## added helium atom in amorphous Ti35Al15N50, in one cell, at the highest saddle of the easiest endless path, with nearby atoms N 1.95, N 2.04, Ti 2.18, Ti 2.27, Ti 2.60 Å away
r2SCAN results
remark: a learned potential made the glass
imaginary mode frequency of He, lowest of three, host atoms frozen: 154 1/cm
He vibrational frequency (host atoms fixed, middle of three modes): 277 1/cm
vibrational frequency ν_max of He (highest of 3 modes, fixed host): 955 1/cm